Computed values

Q: What does r²SCAN give for a Ga atom (with a share of the trapped electrons; neighbours O at 1.88, 1.90 and 2.03 Å; nearest metal Zn at 2.47 Å; 1.57 Å from the defect) at an O vacancy with one H 3.9 Å away (charge -1; as H on metal; the missing O was bonded to 1 Ga and 3 Zn; the metals nearest to the vacant site are Ga at 1.6 Å, Zn at 1.6 Å, Ga at 2.0 Å, Ga at 3.2 Å and Ga at 3.3 Å) in amorphous phase of In-Ga-Zn-O with 1:3:2 cation stoichiometry (remark: such values missed their lab check; a learned potential made the glass; it may ionize in a larger cell; metals trap two of the electrons, and in HSE06 such forms are almost never as stable as charge +1; the sign means little, as η is near 1)?
A: The gallium-71 quadrupolar coupling C_Q is -21.5 MHz and the asymmetry η_Q of the quadrupole coupling tensor is 0.91.

Q: What does HSE06 on r²SCAN geometries give for magnesium on the gallium sublattice at the Ga-core 90° Shockley partial dislocation in cubic GaSb [F-43m] (Burgers vector 1/6⟨112⟩, line along ⟨110⟩, glide plane (111), core structure: glide set, with the double-period reconstruction, one defect per 17.3 Å of line) (remark: the same calculation in r2SCAN missed its lab check in Si; includes the potential of a charged line, which depends on the cell; an electronic state is unsure)?
A: The dislocation binding energy for a Fermi level 0.1 eV above the valence band maximum, positive if attractive is 0.60 eV and the dislocation binding energy for a Fermi level 0.68 eV above the valence band maximum, positive if attractive is 0.20 eV.